Calculated properties

MACE-MPA-0 (machine-learned potential) predicts that Ba3Ca3Bi2SbH3 (space group R32) (remark: without LO-TO splitting) has a highest zone-center phonon frequency of 731 cm-1. PET-OMat-S (machine-learned potential) gives cesium nickel fluoride (Cs2NiF5) (space group P4/mmm) a volume of 21.8 Å³/atom. LDA predicts that strontium hydride (SrH2) (space group Fm-3m) has a highest zone-centre vibration of the computed cell of 1019 cm⁻¹. r²SCAN+D4 predicts that LiBiS2 (space group R-3m) (-1.5% biaxial strain in the (0001) plane) has a volume of 20.7 Å³/atom. vdW-DF2 gives IrPSe (space group P2_13) a lowest optical phonon at the zone centre (negative if imaginary) of 116.4 cm⁻¹. MACE-MPA-0+D3(BJ) (machine-learned potential) gives rubidium sodium platinum hydride (RbNaPtH2) (space group R3m) a lowest optical phonon at the zone centre (negative if imaginary) of 43.26 cm⁻¹. LC-ωPBE predicts that MgHg5Se4Te2 (space group P3m1) has a volume of 29.3 Å³/atom. r²SCAN predicts that intermetallic La3RuZn2 (space group P4/mmm) (-1.6% (001) biaxial strain) has a lattice constant a of 3.576 Å, a lattice constant c of 11.68 Å, a density of 7.210 g/cm³, a mean distance to the nearest neighbour of 3.130 Å, a shortest distance from Ru to its first shell of neighbours of 3.074 Å and a longest distance from Ru to its first shell of neighbours of 3.074 Å. LDA predicts that sodium nickel oxide (Na2NiO2) (space group P-3m1) has a largest spin moment on one atom of 0.942 μB. r²SCAN predicts that NbRu2 (space group Immm) has a bulk modulus of 255 GPa. PBEsol predicts that intermetallic Ca2Zn3La (space group P4/mmm) has a volume of 24.1 Å³/atom. LDA gives CaSn (space group Cmcm) a volume of 28.1 Å³/atom. r²SCAN+D3(BJ)-ATM gives intermetallic MgHfPtPd (space group F-43m) a density of states within about 0.2 eV of the Fermi level of 0.489 states/eV per atom and a mean Fermi velocity of 6.581 10⁵ m/s. HSE06 predicts that Sr2STe (space group R-3m) has a calculated band gap of 2.32 eV. r²SCAN gives GeSiC (space group P3m1) (under 6 GPa pressure) a volume of 13.4 Å³/atom. PET-OMat-S (machine-learned potential) gives SiGeN2O (space group P1) (+1.5% biaxial strain in the (001) plane) a volume of 12.8 Å³/atom. HSE06 gives CdInAlSe3Te (space group P1) (+3.6% uniaxial strain along [100], other dimensions held) a calculated smallest direct gap of 2.116 eV. PBEsol predicts that tungsten iridium germanide (WIrGe) (space group F-43m) has a density of states within about 0.2 eV of the Fermi level of 0.762 states/eV per atom, a mean Fermi velocity of 3.620 10⁵ m/s, a shear modulus (Hill average) of 56.44 GPa, a Young's modulus (Hill average) of 156.6 GPa, an elastic constant C11 of 285.2 GPa and an elastic constant C12 of 206.0 GPa. LDA gives yttrium scandium oxide (YSc3O6) (space group R-3) a volume of 12.6 Å³/atom. PBEsol predicts that cesium sodium lithium selenide (Cs2NaLiSe2) (space group P-4m2) has a highest zone-centre vibration of the computed cell of 276.4 cm⁻¹. PBEsol gives tantalum tungsten rhenium phosphide (TaW2ReP4) (space group C2) a volume of 14.4 Å³/atom. r²SCAN gives intermetallic Ta5Co (space group P2/m) a net magnetic moment of 0.14 μB/atom. LAK gives Lu2Ge2O7 (space group C2/m) a calculated smallest direct gap of 4.567 eV. HSE03 predicts that zinc indium nitride (Zn2InN) (space group R-3m) has a volume of 15.5 Å³/atom.